DFT results

stishovite (SiO2) (space group P42/mnm), at 9 GPa | rigid-ion Morse (force field) | H − H(P3121): 66.80 meV per atom